DFT results

Calculations on MnTiIrO6 in Pmn2_1 with r2SCAN+U yield a net moment of 0.22 μB per atom.
With r²SCAN, we obtain for RbBeSb in P63/mmc a volume of 32.0 Å³ per atom.
With HSE06, we obtain for NaBaTaTcO6 in F-43m a volume of 12.6 Å³ per atom.
Calculations on Mn13Pd7Zn in Imm2 with r²SCAN yield a shear modulus of 53 GPa and a Young's modulus of 138 GPa.
Calculations on InMoO3 in P-1 with r²SCAN yield a largest atomic moment of 1.17 μB, a magnetisation of 0.00 T and a lead of parallel spins over the best other order of -142 meV per magnetic atom.
With r²SCAN, we obtain for ScIn2N3 in P3m1 a volume of 15.1 Å³ per atom.
Calculations on Hf2GeO2 in P-1 with r²SCAN yield a density of 9.60 g/cm³, an energy above competing phases of 50 meV/atom, a cohesive energy of 6.96 eV/atom and a states at Fermi level of 0.07 per eV per atom.
With r²SCAN, we obtain for CaSO4 in I4_1/a a density of 3.31 g/cm³ and a cohesive energy of 5.07 eV/atom. In experiments on CaSO4 (Cmcm), the cohesive energy is 2887.8 kJ/mol, or 4.9883 eV per atom (298.15 K, enthalpy of atomisation at 298 K). In experiments on CaSO4 (anhydrite, Cmcm), the density is 3 g/cm³ (from specific gravity).
Calculations on InAlO3 in P6_3/mmc with HSE06 yield a volume of 10.8 Å³ per atom.
Calculations on Li14ZnSn in P4/mmm with r²SCAN yield an energy of formation of -0.12 eV per atom.
With r²SCAN, we obtain for the (001) surface of Ca2MnAl3 in C2 a surface energy of 1.01 J/m².
Calculations on MgSiB2O6 in R-3 with a learned potential, on a structure that the potential relaxed and DFT didn't yield a volume by a learned potential, on a structure that it relaxed and DFT didn't of 8.07 Å³ per atom, a formation energy by a learned potential, on a structure that it relaxed and DFT didn't of -2.933 eV per atom and an energy above rivals by a learned potential, on a structure that it relaxed and DFT didn't of 55 meV per atom.
Calculations on HfTiMn3Al in R3m with r²SCAN yield an energy of formation of -0.23 eV per atom.
With GGA-PBEsol, we obtain for VMo (210) in Pm-3m a surface energy of 3.32 J/m².
Calculations on Mn(SO4)F in C2/c with r2SCAN+U yield a volume of 16.0 Å³ per atom.
With r2SCAN+U, we obtain for Cu2MnGeO4 in I-4 an energy of formation of -1.37 eV per atom.
With r²SCAN, we obtain for Nb4F7 in Cmmm (no spin) a volume of 13.5 Å³ per atom.
With r2SCAN+rVV10, we obtain for Bi2CdHfS6 in Pbcn (spin polarisation off) an energy of formation of -0.90 eV per atom.
Calculations on La3AgO5 in Pbcm with r²SCAN yield an energy of formation of -3.09 eV per atom.
With r²SCAN, we obtain for Sc2Ag3Ge3 in Pmmn an energy of formation of -0.34 eV per atom.
With r2SCAN+rVV10, we obtain for BiCu3O4 in Pmmn a calculated least direct gap of 0.25 eV.
With r²SCAN, we obtain for AlB8 in Pm (remark: the magnetic order is undecided) a net moment of 0.02 μB per atom.
Calculations on Co2N in Pnnm with r²SCAN yield a largest atomic moment of 1.10 μB, a magnetisation of 0.00 T, a size of the spin polarisation at Fermi level of 0.00 % and a lead of parallel spins over the best other order of -28.3 meV per magnetic atom.
Calculations on PtSiSb2 in P4/mmm with r2SCAN+rVV10 yield a net moment of 0.00 μB per atom.